Simulation summary

When rhodium at a substitutional site (Rh_Ge) in germanium (Ge) (lowest formation energy configuration for each q) is calculated with r²SCAN, the lowest principal value of the force dipole tensor at defect charge q = 0 (positive when it dilates the crystal) is -4.7 eV, the intermediate principal elastic dipole component, charge 0 (sign convention: positive = expansive) is -3.6 eV and the elastic dipole tensor, max. principal value (q = 0, > 0 for expansion) is 3.5 eV. When Cl on C's site next to P on Si's site in 4H-SiC (space group P63mc) (in its lowest form at each charge) is calculated with DD-r²SCAN (remark: not checked against measurements), the minimum principal component of the elastic dipole tensor, charge state +1, Fermi level at the valence band maximum (positive for expansion) is 13.5 eV, the elastic dipole P_mid (intermediate eigenvalue, positive for outward expansion of the crystal), charge +1, EF = VBM is 16.3 eV and the largest principal value of the elastic dipole tensor in charge state +1 with the Fermi level at the VBM (positive for lattice expansion) is 19.9 eV. We ran DD-r²SCAN on the gallium-silicon pair (Ga_In–Si_In) in bixbyite indium oxide (space group Ia-3) (lowest formation energy configuration for each q) (remark: not checked against measurements) and found that its minimum principal component of the elastic dipole tensor, charge state +1, Fermi level at the valence band maximum (positive for expansion) is -23.4 eV, its elastic dipole P_mid (intermediate eigenvalue, positive for outward expansion of the crystal), charge +1, EF = VBM is -22.9 eV and its largest principal value of the elastic dipole tensor in charge state +1 with the Fermi level at the VBM (positive for lattice expansion) is -11.9 eV. We ran DD-r²SCAN on the copper-silicon pair (Cu_Ga–Si_As) in gallium arsenide (GaAs) (lowest formation energy configuration for each q) and found that its minimum principal component of the elastic dipole tensor, charge state -1, Fermi level at the valence band maximum (positive for expansion) is -12.3 eV, its elastic dipole P_mid (intermediate eigenvalue, positive for outward expansion of the crystal), charge -1, EF = VBM is 1.2 eV and its largest principal value of the elastic dipole tensor in charge state -1 with the Fermi level at the VBM (positive for lattice expansion) is 1.2 eV. When the hafnium-vacancy pair (Hf_Al–v_Al) in θ-alumina (space group C2/m) (lowest formation energy configuration for each q) is calculated with DD-r²SCAN (remark: not checked against measurements), the minimum principal component of the elastic dipole tensor, charge state -2, Fermi level at the valence band maximum (positive for expansion) is -20.4 eV, the elastic dipole P_mid (intermediate eigenvalue, positive for outward expansion of the crystal), charge -2, EF = VBM is 15.5 eV and the largest principal value of the elastic dipole tensor in charge state -2 with the Fermi level at the VBM (positive for lattice expansion) is 21.6 eV. We ran DD-r²SCAN on the titanium-vacancy pair (Ti_Ga–v_Ga) in beta-gallium oxide (lowest formation energy configuration for each q) (remark: the supercell may bias an open shell's anisotropy; not checked against measurements) and found that its lowest principal value of the force dipole tensor at defect charge q = 0 (positive when it dilates the crystal) is -11.6 eV, its intermediate principal elastic dipole component, charge 0 (sign convention: positive = expansive) is -3.8 eV and its elastic dipole tensor, max. principal value (q = 0, > 0 for expansion) is 4.0 eV. We ran HSE on the vacancy-hydrogen pair (v_Zn–H_i) in zinc selenide (ZnSe) (lowest formation energy configuration for each q) (remark: not checked against measurements) and found that its minimum principal component of the elastic dipole tensor, charge state -1, Fermi level at the valence band maximum (positive for expansion) is -3.4 eV, its elastic dipole P_mid (intermediate eigenvalue, positive for outward expansion of the crystal), charge -1, EF = VBM is -1.6 eV and its largest principal value of the elastic dipole tensor in charge state -1 with the Fermi level at the VBM (positive for lattice expansion) is -1.6 eV. We ran r²SCAN on the chlorine-lanthanum pair (Cl_O–La_Zr) in baddeleyite (zirconia) (lowest formation energy configuration for each q) (remark: the supercell may bias an open shell's anisotropy; unreliable, as a carrier is only weakly bound; not checked against measurements) and found that its minimum principal component of the elastic dipole tensor, charge state -1, Fermi level at the valence band maximum (positive for expansion) is 12.7 eV, its elastic dipole P_mid (intermediate eigenvalue, positive for outward expansion of the crystal), charge -1, EF = VBM is 26.3 eV and its largest principal value of the elastic dipole tensor in charge state -1 with the Fermi level at the VBM (positive for lattice expansion) is 36.6 eV. When the calcium-vacancy pair (Ca_La–v_O) in rhombohedral lanthanum aluminate (space group R-3c) (lowest formation energy configuration for each q) is calculated with HSE (remark: rough, as the host's stress is far from linear; the pair may not be bound; not checked against measurements), the minimum principal component of the elastic dipole tensor, charge state -1, Fermi level at the valence band maximum (positive for expansion) is -7.3 eV, the elastic dipole P_mid (intermediate eigenvalue, positive for outward expansion of the crystal), charge -1, EF = VBM is -2.1 eV and the largest principal value of the elastic dipole tensor in charge state -1 with the Fermi level at the VBM (positive for lattice expansion) is -2.0 eV. When the yttrium-fluorine pair (Y_Hf–F_i) in m-hafnium oxide (lowest formation energy configuration for each q) is calculated with DD-r²SCAN (remark: not checked against measurements), the minimum principal component of the elastic dipole tensor, charge state -2, Fermi level at the valence band maximum (positive for expansion) is 10.0 eV, the elastic dipole P_mid (intermediate eigenvalue, positive for outward expansion of the crystal), charge -2, EF = VBM is 14.0 eV and the largest principal value of the elastic dipole tensor in charge state -2 with the Fermi level at the VBM (positive for lattice expansion) is 19.5 eV. When the antimony-carbon pair (Sb_Si–C_i) in silicon (Si) (lowest formation energy configuration for each q) is calculated with r²SCAN, the lowest principal value of the force dipole tensor at defect charge q = 0 (positive when it dilates the crystal) is 2.5 eV, the intermediate principal elastic dipole component, charge 0 (sign convention: positive = expansive) is 9.6 eV and the elastic dipole tensor, max. principal value (q = 0, > 0 for expansion) is 22.2 eV. We ran GGA-PBEsol on the nitrogen-vacancy pair (N_P–v_P) in indium phosphide (InP) (in the most stable geometry along its diffusion pathway) (remark: a rival form or path lies close; the same calculation in r2SCAN missed its lab check) and found that its minimum principal component of the elastic dipole tensor, charge state -1, Fermi level at the valence band maximum (positive for expansion) is -24.6 eV, its elastic dipole P_mid (intermediate eigenvalue, positive for outward expansion of the crystal), charge -1, EF = VBM is -23.5 eV and its largest principal value of the elastic dipole tensor in charge state -1 with the Fermi level at the VBM (positive for lattice expansion) is -13.9 eV. When interstitial vanadium (V, which isn't a vacancy) in BN (space group F-43m) (in the lowest form on its migration path) is calculated with HSE (remark: a rival form or path lies close; not checked against measurements), the minimum principal component of the elastic dipole tensor, charge state +2, Fermi level at the valence band maximum (positive for expansion) is 32.3 eV, the elastic dipole P_mid (intermediate eigenvalue, positive for outward expansion of the crystal), charge +2, EF = VBM is 54.5 eV and the largest principal value of the elastic dipole tensor in charge state +2 with the Fermi level at the VBM (positive for lattice expansion) is 54.5 eV. When Ta on Hf's site next to Y on Zr's site in HfZrO4 (space group Pc) (an ordered alloy, in its lowest form at each charge) is calculated with r²SCAN (remark: not checked against measurements), the lowest principal value of the force dipole tensor at defect charge q = 0 (positive when it dilates the crystal) is 2.3 eV, the intermediate principal elastic dipole component, charge 0 (sign convention: positive = expansive) is 3.2 eV and the elastic dipole tensor, max. principal value (q = 0, > 0 for expansion) is 7.0 eV. When interstitial zinc (Zn_i) in anatase titanium dioxide (in the most stable geometry along its diffusion pathway) is calculated with r²SCAN (remark: not checked against measurements), the minimum principal component of the elastic dipole tensor, charge state +2, Fermi level at the valence band maximum (positive for expansion) is 7.2 eV, the elastic dipole P_mid (intermediate eigenvalue, positive for outward expansion of the crystal), charge +2, EF = VBM is 10.6 eV and the largest principal value of the elastic dipole tensor in charge state +2 with the Fermi level at the VBM (positive for lattice expansion) is 17.2 eV. When a gold substitutional on germanium (Au_Ge) in rutile germanium dioxide (lowest formation energy configuration for each q) is calculated with r²SCAN (remark: not checked against measurements), the minimum principal component of the elastic dipole tensor, charge state +1, Fermi level at the valence band maximum (positive for expansion) is 6.8 eV, the elastic dipole P_mid (intermediate eigenvalue, positive for outward expansion of the crystal), charge +1, EF = VBM is 9.2 eV and the largest principal value of the elastic dipole tensor in charge state +1 with the Fermi level at the VBM (positive for lattice expansion) is 15.0 eV. When the carbon-potassium pair (C_Si–K_i) in α-quartz silica (lowest formation energy configuration for each q) is calculated with DD-r²SCAN (remark: depends on the cell's size; not checked against measurements), the minimum principal component of the elastic dipole tensor, charge state +1, Fermi level at the valence band maximum (positive for expansion) is -5.8 eV, the elastic dipole P_mid (intermediate eigenvalue, positive for outward expansion of the crystal), charge +1, EF = VBM is -4.6 eV and the largest principal value of the elastic dipole tensor in charge state +1 with the Fermi level at the VBM (positive for lattice expansion) is 4.7 eV. We ran DD-r²SCAN on the germanium-zirconium pair (Ge_Al–Zr_Al) in aluminum nitride (AlN) (lowest formation energy configuration for each q) (remark: not checked against measurements) and found that its lowest principal value of the force dipole tensor at defect charge q = 0 (positive when it dilates the crystal) is 12.0 eV, its intermediate principal elastic dipole component, charge 0 (sign convention: positive = expansive) is 20.7 eV and its elastic dipole tensor, max. principal value (q = 0, > 0 for expansion) is 28.6 eV. When the boron-scandium pair (B_Ga–Sc_Ga) in gallium nitride (GaN) (lowest formation energy configuration for each q) is calculated with HSE (remark: not checked against measurements), the lowest principal value of the force dipole tensor at defect charge q = 0 (positive when it dilates the crystal) is -11.4 eV, the intermediate principal elastic dipole component, charge 0 (sign convention: positive = expansive) is -9.8 eV and the elastic dipole tensor, max. principal value (q = 0, > 0 for expansion) is -8.2 eV. When interstitial gold (Au_i) in zirconium silicate (ZrSiO4) (space group I41/amd) (in the most stable geometry along its diffusion pathway) is calculated with HSE (remark: a rival form or path lies close; not checked against measurements), the minimum principal component of the elastic dipole tensor, charge state -1, Fermi level at the valence band maximum (positive for expansion) is 16.3 eV, the elastic dipole P_mid (intermediate eigenvalue, positive for outward expansion of the crystal), charge -1, EF = VBM is 22.0 eV and the largest principal value of the elastic dipole tensor in charge state -1 with the Fermi level at the VBM (positive for lattice expansion) is 25.7 eV. When the nitrogen-silicon pair (N_O–Si_Hf) in hafnium silicate (HfSiO4) (space group I41/amd) (lowest formation energy configuration for each q) is calculated with r²SCAN (remark: not checked against measurements), the minimum principal component of the elastic dipole tensor, charge state -1, Fermi level at the valence band maximum (positive for expansion) is -15.4 eV, the elastic dipole P_mid (intermediate eigenvalue, positive for outward expansion of the crystal), charge -1, EF = VBM is -6.5 eV and the largest principal value of the elastic dipole tensor in charge state -1 with the Fermi level at the VBM (positive for lattice expansion) is 6.9 eV. We ran HSE on the sulfur-vacancy pair (S_P–v_Ga) in gallium phosphide (GaP) (lowest formation energy configuration for each q) (remark: the spin is unsure; not checked against measurements) and found that its lowest principal value of the force dipole tensor at defect charge q = 0 (positive when it dilates the crystal) is -6.9 eV, its intermediate principal elastic dipole component, charge 0 (sign convention: positive = expansive) is -6.9 eV and its elastic dipole tensor, max. principal value (q = 0, > 0 for expansion) is 1.2 eV. We ran HSE on the beryllium-vacancy pair (Be_Zn–v_Zn) in zinc oxide (ZnO) (in the most stable geometry along its diffusion pathway) (remark: a rival form or path lies close; not checked against measurements) and found that its minimum principal component of the elastic dipole tensor, charge state -2, Fermi level at the valence band maximum (positive for expansion) is -10.9 eV, its elastic dipole P_mid (intermediate eigenvalue, positive for outward expansion of the crystal), charge -2, EF = VBM is -10.2 eV and its largest principal value of the elastic dipole tensor in charge state -2 with the Fermi level at the VBM (positive for lattice expansion) is -7.6 eV. We ran r²SCAN on Mg on C's site next to interstitial H in C (space group Fd-3m) (in its lowest form at each charge) (remark: the spin is unsure) and found that its minimum principal component of the elastic dipole tensor, charge state +1, Fermi level at the valence band maximum (positive for expansion) is 31.9 eV, its elastic dipole P_mid (intermediate eigenvalue, positive for outward expansion of the crystal), charge +1, EF = VBM is 40.3 eV and its largest principal value of the elastic dipole tensor in charge state +1 with the Fermi level at the VBM (positive for lattice expansion) is 40.3 eV. When F on O's site next to Li on Be's site in wurtzite BeO (space group P63mc) (in its lowest form at each charge) is calculated with DD-r²SCAN (remark: not checked against measurements), the minimum principal component of the elastic dipole tensor, charge state +1, Fermi level at the valence band maximum (positive for expansion) is 9.1 eV, the elastic dipole P_mid (intermediate eigenvalue, positive for outward expansion of the crystal), charge +1, EF = VBM is 10.0 eV and the largest principal value of the elastic dipole tensor in charge state +1 with the Fermi level at the VBM (positive for lattice expansion) is 10.3 eV. We ran HSE on the aluminum-nitrogen pair (Al_Si–N_O) in sinoite (disilicon dinitride oxide) (lowest formation energy configuration for each q) (remark: the supercell may bias an open shell's anisotropy; not checked against measurements) and found that its lowest principal value of the force dipole tensor at defect charge q = 0 (positive when it dilates the crystal) is 7.9 eV, its intermediate principal elastic dipole component, charge 0 (sign convention: positive = expansive) is 9.3 eV and its elastic dipole tensor, max. principal value (q = 0, > 0 for expansion) is 10.4 eV. We ran r²SCAN on a tantalum substitutional on gallium (Ta_Ga) in CuAu-I ordered InGaAs2 (space group P-4m2) (chemically ordered alloy, most stable configuration at every charge state) (remark: not checked against measurements) and found that its minimum principal component of the elastic dipole tensor, charge state +1, Fermi level at the valence band maximum (positive for expansion) is 0.3 eV, its elastic dipole P_mid (intermediate eigenvalue, positive for outward expansion of the crystal), charge +1, EF = VBM is 4.7 eV and its largest principal value of the elastic dipole tensor in charge state +1 with the Fermi level at the VBM (positive for lattice expansion) is 4.7 eV. We ran HSE on the beryllium-vacancy pair (Be_Y–v_Y) in cubic yttrium oxide (space group Ia-3) (in the most stable geometry along its diffusion pathway) (remark: the pair may not be bound; a rival form or path lies close; not checked against measurements) and found that its minimum principal component of the elastic dipole tensor, charge state -4, Fermi level at the valence band maximum (positive for expansion) is -0.4 eV, its elastic dipole P_mid (intermediate eigenvalue, positive for outward expansion of the crystal), charge -4, EF = VBM is 5.3 eV and its largest principal value of the elastic dipole tensor in charge state -4 with the Fermi level at the VBM (positive for lattice expansion) is 23.7 eV. We ran DD-r²SCAN on B on Si's site next to Mg on Si's site in β-Si3N4 (space group P63/m) (in its lowest form at each charge) (remark: the supercell may bias an open shell's anisotropy; not checked against measurements) and found that its lowest principal value of the force dipole tensor at defect charge q = 0 (positive when it dilates the crystal) is -11.1 eV, its intermediate principal elastic dipole component, charge 0 (sign convention: positive = expansive) is 12.1 eV and its elastic dipole tensor, max. principal value (q = 0, > 0 for expansion) is 20.5 eV. When interstitial gold (Au_i) in magnesium oxide (MgO) (in the most stable geometry along its diffusion pathway) is calculated with HSE (remark: not checked against measurements), the minimum principal component of the elastic dipole tensor, charge state +1, Fermi level at the valence band maximum (positive for expansion) is 26.2 eV, the elastic dipole P_mid (intermediate eigenvalue, positive for outward expansion of the crystal), charge +1, EF = VBM is 38.3 eV and the largest principal value of the elastic dipole tensor in charge state +1 with the Fermi level at the VBM (positive for lattice expansion) is 44.3 eV. We ran r²SCAN on Mo on Sn's site in rutile SnO2 (space group P42/mnm) (in its lowest form at each charge) (remark: not checked against measurements) and found that its minimum principal component of the elastic dipole tensor, charge state +2, Fermi level at the valence band maximum (positive for expansion) is -10.5 eV, its elastic dipole P_mid (intermediate eigenvalue, positive for outward expansion of the crystal), charge +2, EF = VBM is -6.2 eV and its largest principal value of the elastic dipole tensor in charge state +2 with the Fermi level at the VBM (positive for lattice expansion) is 0.1 eV.